At the r2SCAN level, silver tantalum sulfide (AgTa4S8) (space group P6_3/mmc) shows a color coordinate L* of 57, an a* value of -1, a b* of -6 and a C* of 6.